- AgRuF6 (space group P-31c, trigonal): DFT (r2SCAN) electron effective mass m* 18.00 m_e
- BiAuS2 (space group P1, triclinic): r2SCAN+rVV10 electron effective mass m* 0.40 m_e
- C17H14ClNO2 (space group P-1): r2SCAN+rVV10 electron effective mass m* 4.20 m_e
- Cs3Tm3PuS8 (space group R-3m, rhombohedral): r2SCAN+rVV10 electron effective mass m* 9.60 m_e